Simulation summary

silver thioaluminate (AgAlS$_2$) (space group R$\bar{3}$m), +1% (0001) biaxial strain by WC -> calculated bandgap 1.66 eV [lab value: unstrained AgAlS2 (chalcopyrite, I-42d): band gap = 3.13 eV]
BeHgZnS$_3$ (space group P3m1) by DFT-PBEsol (remark: without LO-TO splitting) -> highest phonon wavenumber at q = 0 (without LO–TO splitting) 589 cm^-1
Zr$_2$AlN (space group R$\bar{3}$m) by PET-OMAD-S (machine-learned potential) (remark: without LO-TO splitting) -> highest phonon wavenumber at q = 0 (without LO–TO splitting) 537 cm^-1
SrPdH$_2$ (space group R$\bar{3}$m), fixed BaPdH$_2$ cell by DFT-HSE06 -> calculated minimum direct band gap 1.821 eV